First-principles data

## ordered Mg₀.₂₅Cd₀.₂₅Zn₀.₅Te₀.₂₅S₀.₇₅ in Cm, monoclinic
HSE06 results
remark: doubtful: it includes the strain energy of another functional's geometry
energy relative to the composition-weighted average of MgCdZn₂S₄ and MgCdZn₂Te₄ in their P4̄2m forms: 44.19 meV/atom